Crystal	Case	Functional	Remark	Alloy formation energy referenced to the corresponding MgSnBr6 and MgSnI6 sheets [meV atom⁻¹]
MgSnI4Br2	2D form	LAK	doubtful: it includes the strain energy of another functional's geometry	2.806